amorphous In-Ga-Zn oxide (In:Ga:Zn = 3:2:1), Ga atom (bonded to 4 O; 3.36 Å from the defect) at an O vacancy with one H 2.8 Å away (charge -1; as H on metal; the missing O was bonded to 4 In; the metals nearest to the vacant site are In at 1.7 Å, In at 2.0 Å, In at 2.2 Å, In at 2.4 Å and Ga at 3.4 Å) by r2SCAN (remark: not checked against measurements; a learned potential made the glass; it may ionize in a larger cell; metals trap two of the electrons, and in HSE06 such forms are almost never as stable as charge +1; without the cell's charged background, about 0.2 eV higher per unit of positive charge; with the core hole its sign may differ) → initial-state Ga 1s binding-energy shift (relative to its element's mean in the defect-free film) -0.10 eV, initial-state Ga 1s binding-energy shift (relative to the same atom without the defect) -0.25 eV
a-Ga-Zn-O (cation ratio Ga:Zn = 2:1), Ga atom (with a share of the trapped electrons; neighbours O at 1.88 and 1.90 Å; H at 1.79 Å; nearest metal Zn at 2.32 Å; 1.4 Å from the defect) at an O vacancy holding one H (charge -1; as H on metal; the missing O was bonded to 2 Ga and 1 Zn; nearest metals Ga at 1.4 Å, Zn at 1.8 Å, Ga at 2.2 Å, Ga at 3.1 Å and Ga at 3.2 Å) by r2SCAN (remark: not checked against measurements; a learned potential made the glass; metals trap two of the electrons; without the cell's charged background, about 0.2 eV higher per unit of positive charge; with the core hole its sign may differ) → initial-state Ga 1s binding-energy shift (relative to its element's mean in the defect-free film) 0.30 eV, initial-state Ga 1s binding-energy shift (relative to the same atom without the defect) 0.10 eV